First-principles data

- monoclinic C₄H₄ILiO₅ (P2₁/c, #14): r2SCAN with spin–orbit coupling band gap E_g including spin-orbit coupling (r2SCAN) 2.59 eV
- monoclinic CeScO₃Cl (C2/m, #12): r2SCAN with spin–orbit coupling band gap E_g including spin-orbit coupling (r2SCAN) 2.03 eV